With r2SCAN, we obtain for wurtzite GaN alloyed with Li and Ti at 8.33% and 16.7% of the cation sites, respectively (zero pressure, one Ga₃₆Ti₈Li₄N₄₈ SQS) (remark: not checked against measurements) a static k value perpendicular to the c-axis at fixed strain of 11.11 and a static dielectric constant along c at fixed strain of 12.56.
Calculations on a Ga atom (bonded to 4 O; 2.56 Å from the defect) at interstitial H (charge -1; as a hydroxyl; nearest metals Ga at 2.4 Å, Ga at 2.6 Å, Ga at 2.6 Å, Zn at 2.7 Å and Zn at 2.8 Å) in a-In–Ga–Zn–O with cation ratio In:Ga:Zn = 1:1:4 with HSE06 on r2SCAN geometries (remark: such values missed their lab check; a learned potential made the glass; it may ionize in a larger cell; metals trap two of the electrons, and in HSE06 such forms are almost never as stable as charge +1; includes a lasting rearrangement of the glass) yield a gallium-71 quadrupolar coupling C_Q of -11.1 MHz.
Calculations on an intermediate of the gas-phase abstraction RhCl3 + GeH3 → RhCl2 + GeH3Cl (doublet, with both the old and the new bonds) with r2SCAN-D4//ωB97X-D3(BJ) (remark: not checked against measurements; a ground state's spin is unsure) yield a H_rel (298 K, separated reactants as zero) of -218.5 kJ/mol.
Calculations on a Mg(Si)-Si(N) pair in β-Si₃N₄ (P6₃/m) (charge +3, on the N site with 3 Si at 1.73 to 1.74 Å, atom: N with 4 Si at 1.84 to 1.90 Å, 4.5 Å from the defect) with HSE06 ΔSCF on r2SCAN geometries (remark: such values missed their lab check) yield a ΔE_B(N 1s) relative to the same site in the perfect lattice of 2.83 eV and a N 1s core-level binding energy shift relative to the average over N sites in the perfect crystal of 2.93 eV.
With r2SCAN, we obtain for a Hf(Al)-N(O) pair in rhombohedral perovskite LaAlO₃ (charge +2, atom: O with 1 N at 1.55 Å, 1 Al at 1.87 Å and 4 La at 2.47 to 3.22 Å, 1.5 Å from the defect) an O Bader charge q (ground state) of -1.03 e and a defect-induced change in the Bader charge on oxygen of 0.52 e.
Calculations on substitutional Zn on an Al site near the amorphous Al₂O₃/amorphous InGaZn₄O₇ interface (site in the amorphous Al₂O₃ film, 0.9 Å off interface 2, CN = 5 (O)) with HSE06 (remark: one site in one model; shallow levels aren't counted) yield a q(E_F = E_VBM), a-InGaZn₄O₇ of 1 e and a stable charge state at the CBM of amorphous InGaZn₄O₇ of -1 e.
Calculations on K migration by the interstitial mechanism in Ta4N5 (I4/m) with r2SCAN yield a Bader atomic charge of potassium in the transition-state configuration of 0.60 e, a μ(K) at the transition state of 0 μB, a relaxation volume ΔV_rel at the transition state of 22.4 Å^3, a d_min(K-N) at the TS of 2.30 Å and a d_min(K-Ta) at the TS of 2.90 Å.
Calculations on a C atom (in C6H5CoO; bonded to H, 2 C and Co; one of 3 alike) of the adsorbed product of the step CoCp(CO)2 → Co(C5H5)(CO)* + CO* on bare Cu(110) (coverage 0.93 per nm²) with r2SCAN+rVV10 (remark: the product may have lower forms) yield a d_C-H of 1.08 Å, a bond distance R(C–C) of 1.42 Å, a d_C-Co of 2.09 Å and a vertical offset Δz from the highest non-H atom of the pre-adsorption surface of 3.0 Å.
With CCSD(T)//ωB97X-D3(BJ), we obtain for the gas-phase dissociative ionization e⁻ + Y(NMe2)2(OH) → Y(NMe2)2 + OH⁺ + 2 e⁻ (remark: not checked against measurements) a minimum energy thermochemically required for the reaction at 0 K of 18.33 eV.
With DD-PBE0 on HSE06 geometries, we obtain for a Hf(Al)-Hf(Al) pair in wurtzite AlN (P6₃mc) (charge 0, spin 1, about Cs symmetry, nucleus: Al with 4 N at 1.88 to 1.89 Å, 3.27 Å from the atom with the most spin, mean of 2 alike) (remark: the ground state is unsure; the isotropic part lacks core polarization) a ²⁷Al Fermi contact coupling A_iso of 10.5 MHz and a b(²⁷Al) = (A_∥ − A_iso)/2 of 0.77 MHz.
Calculations on a surface Si atom (bonded to 3 O, and to O of the adsorbate; 0.1 Å below the adsorbate-free surface's top heavy atom) beside reacted O2 (turned into HO2 (with H from the slab, on Si)) on α-cristobalite SiO2(101) with 4.9 Si-H per nm² (coverage 0.61 per nm²) with r2SCAN+rVV10 (remark: other products may be lower) yield a min. Si-O bond distance of 1.61 Å, a longest Si–O bond length of 1.62 Å and a d(Si–O_ads) of 1.65 Å.
Calculations on Rh on Al's site in Ga3AlP4 (P-43m) (an ordered alloy) with HSE06 yield a closest rhodium–phosphorus distance, charge state +2 of 2.26 Å, a Δr(Rh) from the lattice site, q = +2 of 0.02 Å, a closest rhodium–phosphorus distance, charge state +1 of 2.28 Å, a Δr(Rh) from the lattice site, q = +1 of 0.11 Å, a closest rhodium–phosphorus distance, charge state 0 of 2.28 Å and a Δr(Rh) from the lattice site, q = 0 of 0.28 Å.
With r2SCAN-D4/SMD//B3LYP-D4, we obtain for the aqueous oxidation of the Si-Si bond of Si(OH)3-SiH2PH2 (a cluster model of phosphorus-doped silicon) by peracetic acid (3 further explicit waters, etchant at 1 mol/L, multistep oxidation) (remark: this method missed its lab check) a Gibbs energy change ΔG for forming the prereaction complex from the separated reactants at 25 °C of 11.9 kJ/mol, a Gibbs free energy of the first transition state (Si-O bond formation and H transfer) relative to the separated reactants at 25 °C of 67.8 kJ/mol, a relative Gibbs energy of intermediate 1 (adduct, 25 °C, separated reactants = 0) of 43.7 kJ/mol, a G(INT2, adduct) − G(separated reactants) at 25 °C of 37.1 kJ/mol, a ΔG of TS3 relative to separated reactants (Si–O formation, Si–Si and O–O scission, H transfer, 25 °C) of 31.3 kJ/mol and a ΔG_PC relative to isolated reactants (T = 25 °C) of -525.2 kJ/mol.
Calculations on the cyclic adsorbate cyclo[CCHCHCHCCHCHCH] on a Rh(100) slab with r2SCAN+rVV10//rev-vdW-DF2 (remark: the same calculation in rev-vdW-DF2 missed its lab check) yield a formation energy ΔE_f with respect to gaseous CH₄ and H₂ of 8.12 eV.
Calculations on SiHI₃* on Co/Si-terminated CoSi₂(110) with detailed balance with unit sticking on rev-vdW-DF2 (remark: this method missed its lab check on binding energies; some starts fell apart, so it may be short-lived) yield a log10 of the desorption rate constant in s⁻¹ at 200 °C of 6.4, a log10 of the desorption rate constant in s⁻¹ at 300 °C of 8.3 and a log10 of the desorption rate constant in s⁻¹ at 400 °C of 9.5.
With rev-vdW-DF2//r2SCAN+rVV10, we obtain for the removal of one surface atom as AlCl3(g) on (1-102)-oriented α-phase Al₂O₃ (initially adsorbate-free) with 2 Cl substituted per O removed, at 6.6 O removed per nm² (1.22 nm² surface cell) (remark: not checked against measurements; a rebuilt layer, which a real surface needn't reach; an upper bound) an energy cost of removal at the easiest site found, with any ligands abstracted from the surface of 1.23 eV.